Computed values

| formula | space group | case | functional | largest lasting moment of a d shell in the paramagnet [μB] | largest instantaneous moment of a d shell [μB] | mass enhancement of the quasiparticles |
|---|---|---|---|---|---|---|
| NbFe4Au | F-43m | on the lattice of ZrFe4Au | PBEsol+DMFT | 1.579 | 2.287 | 3.774 |
| S<sub>2</sub>Te<sub>2</sub>VW | P3m1, No. 156 | - | PBEsol+DMFT | 0.678 | 1.933 | 1.611 |